Computed values

We ran r²SCAN on an O atom (bonded to 1 In and 3 Zn; 2.96 Å from the defect) at an O vacancy with one H 3.9 Å away (charge -1; as H on metal; the missing O was bonded to 1 In and 3 Zn; the metals nearest to the vacant site are Zn at 1.5 Å, Zn at 1.7 Å, Zn at 1.8 Å, Zn at 2.6 Å and Zn at 2.9 Å) in In-Zn-O in the amorphous phase (In:Zn at. ratio 1:3) (remark: not checked against measurements; a learned potential made the glass; metals trap two of the electrons, and in HSE06 such forms are almost never as stable as charge +1; without the cell's charged background, about 0.2 eV higher per unit of positive charge; with the core hole its sign may differ) and found that its initial-state O 1s binding-energy shift (relative to its element's mean in the defect-free film) is 0.03 eV and its initial-state O 1s binding-energy shift (relative to the same atom without the defect) is 0.06 eV.